DFT results

At the DFT (PBEsol) level, Ga3Al5P7As in R3m (-1.5% biaxial strain in the (0001) plane) shows a calculated direct gap E_g,dir of 1.770 eV.
According to hybrid DFT (HSE06), Ca4Sb2S in I-42d has a calculated direct gap E_g,dir of 1.734 eV.
According to DFT (LDA), CdCu2SiS2Se2 in C2 has a calculated direct gap E_g,dir of 0.553 eV.
At the hybrid DFT (HSE06) level, LiNbIrAl in F-43m shows a calculated direct gap E_g,dir of 1.561 eV and a direction-averaged hole mass m_h (harmonic mean) of 0.258 m_0.
According to mTASK, ordered AlP0.625As0.375 in Amm2 has a calculated direct gap E_g,dir of 2.650 eV.
At the DFT (r2SCAN) level, palmierite-type Nb2Ba3O8 in R-3m shows a calculated direct gap E_g,dir of 5.388 eV.
According to BLYP, ordered Cs0.5K0.5ZnAs in P-3m1 (remark: doubtful: the gap is so narrow that the bands may be crossed or inverted) has a calculated direct gap E_g,dir of 0.058 eV.
According to N12-SX, Zn2BeMgO4 in I-42m has a calculated direct gap E_g,dir of 4.122 eV.
At the PBE0 level, Zn2GeTe4 in I-42m shows a calculated direct gap E_g,dir of 2.428 eV.
According to hybrid DFT (HSE06), Mg3NbN3 in Cmcm has a calculated direct gap E_g,dir of 0.301 eV.
According to r²SCAN+D3(BJ), Au2CaGeS2Se2 in C2 (-2.4% biaxial strain in the (100) plane) has a calculated direct gap E_g,dir of 1.676 eV.
At the rev-vdW-DF2 level, GeH4 in I-43m shows a calculated direct gap E_g,dir of 6.035 eV.
At the GW (G0W0@r²SCAN) level, orthorhombic plumbous chloride shows a calculated direct gap E_g,dir of 5.464 eV. Experiment gives it a band gap of 4.88 eV (orthorhombic, 298 K).
According to hybrid DFT (HSE06), CdPb3Te4 in R-3m has a calculated direct gap E_g,dir of 1.222 eV.
According to PBEsol0, BeZnSeTe in R3m has a calculated direct gap E_g,dir of 3.128 eV.
At the DD-RSH-CAM level, In5LiS4Se4 in P-42m (+2% uniaxial strain along [110]) shows a calculated direct gap E_g,dir of 2.342 eV.